PBEsol ΔSCF on r²SCAN+rVV10 geometries run on α-cristobalite SiO2(101) with 4.9 single silanols per nm², surface O atom (bonded to Si, and to Ga of the adsorbate; 0.3 Å below the adsorbate-free surface's top heavy atom) beside the adsorbed product of the step O-Ga(NMe2)2* + H → O-Ga(NMe2)(NMeCH2)* + H2 (earlier: Ga(NMe2)3 monomer binds at O-H and loses NMe2 as HNMe2), coverage 0.61 per nm² (remark: its lab check passed, but had no case like this; the product may have lower forms) finished: O 1s BE (vs. E_vac of the adsorbate-free surface, one-point calibration to experiment) = 536.90 eV, O 1s core-level shift with respect to the substrate line = -1.04 eV
HSE06 ΔSCF on r²SCAN+rVV10 geometries run on hydroxylated anatase TiO2(001) surface (4.7 terminal OH/nm²), O atom (in CH3O3S; bonded to S, and to Ti of the surface; one of 2 alike) of reacted MeSO3H (split into CH3O3S (on Ti) and H (on O)), surface concentration Γ = 0.78 nm⁻² (remark: its lab check passed, but had no case like this; the real surface's full reconstruction is left out; other products may be lower) finished: O 1s BE (vs. E_vac of the adsorbate-free surface, one-point calibration to experiment) = 537.76 eV, O 1s core-level shift with respect to the substrate line = 2.01 eV